DFT results

compound & space group & system & functional & remark & top optical phonon [cm⁻¹] & experimental value \\
\hline
rhombohedral selenium & R-3 & P = 2 GPa & rVV10 & without LO-TO splitting & 199 & Se (trigonal selenium, P3121) at ambient pressure: highest zone-centre phonon 237 cm⁻¹ (single crystal, A1, Raman) \\